Computed values

α-quartz SiO2 (P3221, No. 154), B_Si-N_O, charge +1, spin 1/2, about C1 symmetry, nucleus: O with 1 B at 1.33 Å and 1 Si at 1.64 Å, 2.44 Å from the atom with the most spin by DFT-HSE06 -> principal ¹⁷O hyperfine value (smallest in size) 0.31 MHz, principal ¹⁷O hyperfine value (middle in size) 0.37 MHz, principal ¹⁷O hyperfine value (largest in size) -12.7 MHz, core-polarization part of the isotropic ¹⁷O hyperfine coupling 3.34 MHz
alpha-Al2O3 (R-3c, No. 167), Ge_Al defect, charge -2, spin 1/2, about C3 symmetry, nucleus: O with 3 Al at 1.80 to 1.88 Å and 1 Ge at 2.05 Å, 2.05 Å from the atom with the most spin, mean of 3 alike by DFT-HSE06 (remark: this charge is never the stable one) -> principal ¹⁷O hyperfine value (smallest in size) 1.92 MHz, principal ¹⁷O hyperfine value (middle in size) 11.4 MHz, principal ¹⁷O hyperfine value (largest in size) 13.5 MHz, core-polarization part of the isotropic ¹⁷O hyperfine coupling 1.49 MHz
monoclinic HfO2, Fe_i defect, charge 0, spin 1, about C1 symmetry, nucleus: O with 3 Hf at 2.06 to 2.11 Å, 2.41 Å from the atom with the most spin by DFT-HSE06 -> principal ¹⁷O hyperfine value (smallest in size) -8.58 MHz, principal ¹⁷O hyperfine value (middle in size) -9.13 MHz, principal ¹⁷O hyperfine value (largest in size) -15.0 MHz, core-polarization part of the isotropic ¹⁷O hyperfine coupling 1.32 MHz
c-In2O3, O_i defect, charge -1, spin 1/2, about C1 symmetry, nucleus: O with 4 In at 2.14 to 2.21 Å, 2.67 Å from the atom with the most spin by DFT-HSE06 (remark: this charge is never the stable one) -> principal ¹⁷O hyperfine value (smallest in size) -1.87 MHz, principal ¹⁷O hyperfine value (middle in size) -2.09 MHz, principal ¹⁷O hyperfine value (largest in size) -25.5 MHz, core-polarization part of the isotropic ¹⁷O hyperfine coupling 6.46 MHz
wurtzite ZnO (P63mc, No. 186), Mn_Zn defect, charge +2, spin 3/2, about Cs symmetry, nucleus: O with 1 Mn at 1.77 Å and 3 Zn at 2.13 to 2.14 Å, 1.77 Å from the atom with the most spin by DFT-HSE06 -> principal ¹⁷O hyperfine value (smallest in size) -7.08 MHz, principal ¹⁷O hyperfine value (middle in size) -11.5 MHz, principal ¹⁷O hyperfine value (largest in size) 13.1 MHz, core-polarization part of the isotropic ¹⁷O hyperfine coupling -0.99 MHz
hafnon (HfSiO4), Va_O-Va_O, charge -3, spin 1/2, about C1 symmetry, nucleus: O with 1 Si at 1.62 Å and 2 Hf at 2.09 to 2.26 Å, 2.26 Å from the atom with the most spin by DFT-HSE06 -> principal ¹⁷O hyperfine value (smallest in size) -3.32 MHz, principal ¹⁷O hyperfine value (middle in size) -3.71 MHz, principal ¹⁷O hyperfine value (largest in size) -16.4 MHz, core-polarization part of the isotropic ¹⁷O hyperfine coupling 2.82 MHz
m-ZrO2, Va_O-Va_Zr, charge -1, spin 1/2, on the O site with 3 Zr at a mean 2.09 Å, about C1 symmetry, nucleus: O with 4 Zr at 2.16 to 2.29 Å, 2.76 Å from the atom with the most spin by DFT-HSE06 (remark: this charge is never the stable one) -> principal ¹⁷O hyperfine value (smallest in size) -2.38 MHz, principal ¹⁷O hyperfine value (middle in size) -2.42 MHz, principal ¹⁷O hyperfine value (largest in size) -13.0 MHz, core-polarization part of the isotropic ¹⁷O hyperfine coupling 2.64 MHz
ZrSiO4 (I41/amd), N on O's site, charge 0, spin 1/2, about Cs symmetry, nucleus: O with 1 Si at 1.62 Å and 2 Zr at 2.13 to 2.27 Å, 2.81 Å from the atom with the most spin, mean of 2 alike by DFT-HSE06 -> principal ¹⁷O hyperfine value (smallest in size) 0.25 MHz, principal ¹⁷O hyperfine value (middle in size) 0.38 MHz, principal ¹⁷O hyperfine value (largest in size) -7.67 MHz, core-polarization part of the isotropic ¹⁷O hyperfine coupling 1.92 MHz
rutile GeO2 (P42/mnm, No. 136), N_O-H_i, charge +1, spin 1/2, about Cs symmetry, nucleus: O with 3 Ge at 1.88 to 1.91 Å, 2.68 Å from the atom with the most spin, mean of 2 alike by DFT-HSE06 -> principal ¹⁷O hyperfine value (smallest in size) 0.67 MHz, principal ¹⁷O hyperfine value (middle in size) 1.01 MHz, principal ¹⁷O hyperfine value (largest in size) -6.64 MHz, core-polarization part of the isotropic ¹⁷O hyperfine coupling 1.62 MHz
ordered Hf0.5Zr0.5O2 (Pc, No. 7), Ga_Hf defect, polar orthorhombic phase, Hf and Zr in alternate (001) planes, charge 0, spin 1/2, about C1 symmetry, nucleus: O with 2 Hf at 2.02 to 2.23 Å and 1 Zr at 2.17 Å, 2.61 Å from the atom with the most spin by DFT-HSE06 (remark: a lower, rearranged state exists) -> principal ¹⁷O hyperfine value (smallest in size) -0.78 MHz, principal ¹⁷O hyperfine value (middle in size) -1.06 MHz, principal ¹⁷O hyperfine value (largest in size) -40.0 MHz, core-polarization part of the isotropic ¹⁷O hyperfine coupling 11.0 MHz
β-Ga2O3 (C2/m, No. 12), C_O-Va_O, charge +1, spin 1/2, on the O site with 3 Ga at a mean 1.91 Å and the O site with 4 Ga at a mean 2.01 Å, about Cs symmetry, nucleus: O with 3 Ga at 1.82 to 1.96 Å, 2.82 Å from the atom with the most spin, mean of 2 alike by DFT-HSE06 (remark: this charge is never the stable one) -> principal ¹⁷O hyperfine value (smallest in size) -22.3 MHz, principal ¹⁷O hyperfine value (middle in size) -22.6 MHz, principal ¹⁷O hyperfine value (largest in size) -34.0 MHz, core-polarization part of the isotropic ¹⁷O hyperfine coupling 2.36 MHz
Si2N2O (Cmc21, No. 36), Zn_Si defect, charge 0, spin 1, about C1 symmetry, nucleus: O with 2 Si at 1.61 to 1.63 Å, 2.66 Å from the atom with the most spin by DFT-HSE06 -> principal ¹⁷O hyperfine value (smallest in size) -4.19 MHz, principal ¹⁷O hyperfine value (middle in size) -4.21 MHz, principal ¹⁷O hyperfine value (largest in size) -10.6 MHz, core-polarization part of the isotropic ¹⁷O hyperfine coupling 1.53 MHz
anatase TiO2 (I41/amd, No. 141), Cu_Ti defect, charge +2, spin 5/2, about Cs symmetry, nucleus: O with 2 Ti at 1.92 to 1.94 Å and 1 Cu at 1.93 Å, 1.93 Å from the atom with the most spin by DFT-HSE06 (remark: a lower, rearranged state exists) -> principal ¹⁷O hyperfine value (smallest in size) -8.16 MHz, principal ¹⁷O hyperfine value (middle in size) -8.90 MHz, principal ¹⁷O hyperfine value (largest in size) -22.3 MHz, core-polarization part of the isotropic ¹⁷O hyperfine coupling 4.01 MHz
InGaZnO4 (P2/m, No. 10), F_i defect, Ga and Zn ordered in rows, charge +2, spin 3/2, about Cs symmetry, nucleus: O with 2 Ga at 1.82 to 2.10 Å and 2 Zn at 2.14 to 2.17 Å, 2.32 Å from the atom with the most spin by DFT-HSE06 -> principal ¹⁷O hyperfine value (smallest in size) 5.91 MHz, principal ¹⁷O hyperfine value (middle in size) 6.29 MHz, principal ¹⁷O hyperfine value (largest in size) -47.4 MHz, core-polarization part of the isotropic ¹⁷O hyperfine coupling 15.6 MHz
MgO (Fm-3m), P on O's site, charge +1, spin 1, about D3d symmetry, nucleus: O with 6 Mg at 2.10 to 2.16 Å, 2.96 Å from the atom with the most spin, mean of 6 alike by DFT-HSE06 -> principal ¹⁷O hyperfine value (smallest in size) -6.23 MHz, principal ¹⁷O hyperfine value (middle in size) -6.30 MHz, principal ¹⁷O hyperfine value (largest in size) -25.4 MHz, core-polarization part of the isotropic ¹⁷O hyperfine coupling 5.14 MHz
A-La2O3, Va_O-H_i, charge -2, spin 3/2, on the O site with 4 La at a mean 2.39 Å, about C3v symmetry, nucleus: O with 4 La at 2.31 to 2.46 Å, 2.41 Å from the atom with the most spin, mean of 3 alike by DFT-HSE06 (remark: the ground state is unsure) -> principal ¹⁷O hyperfine value (smallest in size) 1.28 MHz, principal ¹⁷O hyperfine value (middle in size) -1.42 MHz, principal ¹⁷O hyperfine value (largest in size) -3.23 MHz, core-polarization part of the isotropic ¹⁷O hyperfine coupling 1.45 MHz